{"compound": "cubic GaAs", "system": "point defect F_As, charge +1, spin 1/2, about Cs symmetry, nucleus: F with 2 Ga at 2.04 to 2.05 Å, part of the defect, 3.13 Å from the atom with the most spin", "method": "HSE", "remark": "this charge is never the stable one; in a test radical the isotropic part was over 25% off the all-electron value", "¹⁹F isotropic hyperfine interaction A_iso [MHz]": 487, "b(¹⁹F) in A∥ = a + 2b [MHz]": 25.7}
{"compound": "transition state of the gas-phase reaction HfCp2Cl2 + cyclo[OSiH2OSiH2OSiH2] → Hf(OSiH2OSiH2OSiH2Cl)Cp2Cl", "system": "singlet path; second reactant: a molecular model of a siloxane ring of three Si; surface modeled: silica", "method": "ωB97X-D3(BJ)", "bond-breaking Hf···Cl distance [Å]": 2.89, "bond order (Mayer) of the Hf–Cl bond undergoing cleavage": 0.39, "bond-breaking Si···O distance [Å]": 2.06, "bond order (Mayer) of the Si–O bond undergoing cleavage": 0.47, "r_Hf–O (forming bond) [Å]": 2.13, "Mayer bond order of the incipient Hf···O bond": 0.48}
{"compound": "Gd-doped layered hexagonal Al₀.₈₃Sc₀.₁₇N (8.33% of cation sites, layers held flat)", "system": "zero stress, one Al₃₆Sc₈Gd₄N₄₈ special quasirandom structure (SQS)", "method": "HSE06 on r2SCAN+rVV10 geometries", "remark": "not checked against measurements; 4f levels left out", "VBO vs. wurtzite phase, anion-site alignment [eV]": 1.20, "conduction-band offset relative to the wurtzite phase, aligned at the anions [eV]": -0.50}
{"compound": "solute F at the Σ11 (332) [1-10] symmetric tilt boundary of a bcc Mo bicrystal", "system": "interstitial, 4.3 solute atoms/nm²", "method": "LAK + Landauer transport", "remark": "the same calculation in r2SCAN missed its lab check on pure metals' clean boundaries; may not be converged", "additional specific resistance due to the solute [fΩ m²]": 0.159, "resistance–area product (RA) [fΩ m²]": 1.12, "mean electron reflection probability [%]": 56.3, "conductance per area from the Landauer formula [×10¹⁵ S/m²]": 0.5048}
{"compound": "bare Rh(111)", "system": "C atom (bonded to O and 2 C, and to Rh of the surface; C-O 1.40 Å, C-C 1.44 to 1.50 Å, C-surface Rh 2.12 Å) of intact adsorbed acetylacetone (enol), coverage 1.01 per nm²", "method": "RPBE ΔSCF on r2SCAN+rVV10 geometries", "remark": "its lab check passed, but had no case like this", "E_B(C 1s) (E_F = 0, calibrated to one experimental line) [eV]": 285.69}
{"compound": "[Hf(C₂O₄)(OH)₂(H₂O)₃]⁰(aq)", "system": "pentagonal bipyramidal, singlet, ligand bound by 2 carboxyl O; ligand, in any protonation state: oxalate", "method": "ωB97M-V/SMD//B3LYP-D4 with 12 explicit outer waters", "net intrinsic atomic orbital charge of the outer-sphere water molecules [e]": 0.22}
{"compound": "(11-20) twin interface in WC with the WC-type structure", "method": "GGA-PBEsol", "remark": "not checked against measurements", "grain-boundary energy, γ_GB [J m-2]": 2.752}
{"compound": "a-Ga-Zn-O (cation ratio Ga:Zn = 1:2)", "system": "Zn atom (bonded to 4 O; 3.67 Å from the defect) at an O vacancy holding two H (charge +2; as one H on metal and a hydroxyl; the missing O was bonded to 2 Ga and 1 Zn; nearest metals Ga at 1.8 Å, Ga at 1.9 Å, Zn at 2.3 Å, Zn at 2.7 Å and Zn at 3.6 Å)", "method": "r²SCAN", "remark": "not checked against measurements; a learned potential made the glass; without the cell's charged background, about 0.2 eV higher per unit of positive charge; with the core hole its sign may differ", "initial-state zinc 1s core-electron binding energy minus its mean value in the film without defects [eV]": 0.40, "initial-state Zn 1s core-level binding energy shift relative to the same atom in the defect-free structure [eV]": 0.18}
{"compound": "single gas-phase pair of neutral Cr and Pb atoms", "system": "lowest of the calculated electronic states", "method": "scalar-relativistic r2SCAN", "E_HOMO at R = 0.7 Å [eV]": -4.67, "E_HOMO at R = 0.8 Å [eV]": -4.77, "E_HOMO at R = 0.9 Å [eV]": -4.89, "E_HOMO at R = 1 Å [eV]": -4.86, "E_HOMO at R = 1.1 Å [eV]": -4.41, "E_HOMO at R = 1.2 Å [eV]": -4.65}
{"compound": "amorphous In-Ga-Zn oxide (In:Ga:Zn = 3:1:1)", "system": "In atom (bonded to 6 O; 3.94 Å from the defect) at an O vacancy holding one H (charge -1; as H on metal; the missing O was bonded to 2 In and 2 Zn; nearest metals Ga at 1.6 Å, In at 1.6 Å, Zn at 2.1 Å, Ga at 3.2 Å and Zn at 3.4 Å)", "method": "LAK on r2SCAN geometries", "remark": "such values missed their lab check, which had only other elements; a learned potential made the glass; it may ionize in a larger cell; metals trap two of the electrons, and in HSE06 such forms are almost never as stable as charge +1", "¹¹⁵In nuclear quadrupole coupling constant (C_Q) [MHz]": -123}
{"compound": "single gas-phase pair of neutral S and Mo atoms", "system": "collision treated classically, repulsive wall only, lowest state found, as a function of relative translational energy", "method": "scalar-relativistic r2SCAN", "remark": "not checked against measurements", "transport cross section at 100 eV [Å²]": 3.83, "transport cross section at 300 eV [Å²]": 2.36, "transport cross section at 1000 eV [Å²]": 1.18, "transport cross section at 3000 eV [Å²]": 0.568}
{"compound": "gas-phase reaction La(iPrCp)3 + NH3 → La(iPrCp)2(NH2) + iPrCpH", "method": "transition-state theory on r2SCAN-D4//PBE0-D3(BJ)", "remark": "not checked against measurements; the saddle lies below the separated products; the barrier from the reactants' complex may be much higher", "log10 k_eff (s⁻¹) per molecule at 100 Pa co-reactant pressure and 200 °C": -5.9, "log10 k_eff (s⁻¹) per molecule at 100 Pa co-reactant pressure and 300 °C": -4.5, "log10 k_eff (s⁻¹) per molecule at 100 Pa co-reactant pressure and 400 °C": -3.4}